Calculated properties

According to GGA-PBEsol, a (100) film of Al2 Ba3 Ge1 Si1 (about 11 Å thick, orientation given in the ordered crystal's axes, with magnesium in place of the outermost aluminum) has a WF of 2.97 eV.
At the HISS level, tetragonal Hg1 Mg1 Te2 (space group I-42d, #122) shows a calculated band gap Eg of 1.90 eV.
At the GGA-PBEsol level, the (10-10) hexagonal Pt3 Si2 Sr1 surface (space group P6_3/mmc, #194) (thickness t = 7.2 Å) shows a mean density of states in a window of roughly ±0.2 eV centred on EF of 0.449 states/eV per atom.
According to r2SCAN+D3(BJ), the (100) tetragonal As1 Ga1 In2 Sb2 surface (space group I-4m2, #119) (thickness t = 11.0 Å) has an E_vac − E_CBM of 4.02 eV.
At the r²SCAN level, Ga substituting for In (12-fold site) in CeIrIn5 (space group P4/mmm) (1 in 20) (remark: doubtful: it includes the strain energy of another functional's geometry) shows a ΔE_sub of 0.16 eV.
According to r²SCAN, rhombohedral Li1 Nb1 O6 Sc2 (space group R3, #146) has a calculated largest Eg near the Fermi energy of 4.276 eV and a calculated HOMO-LUMO gap of 4.276 eV.
According to HSE, Ge-site As (As_Ge) (7-fold site) in rhombohedral Al6 Ge4 Pt1 Y2 (space group R-3m, #166) (1 in every 16 substituted) has a mean density of states in a window of roughly ±0.4 eV centred on EF of 0.216 states/eV per atom.
According to HSE12s, tetragonal Cd2 Cu1 Ga1 Te4 (space group I-42m, #121) has a calculated band gap Eg of 1.44 eV.